Computed values

When MoPt2-type WPt₂ is calculated with r2SCAN with spin–orbit coupling + Boltzmann transport (remark: the same calculation in r2SCAN missed its lab check), the electrical resistivity due to phonon scattering at 673 K, current along a is 23.0 μΩ-cm, the b-axis phonon-limited resistivity at 673 K is 49.5 μΩ-cm, the c-axis phonon-limited resistivity at 673 K is 113 μΩ-cm and the directionally averaged electron-phonon resistivity at 673 K is 41.4 μΩ-cm.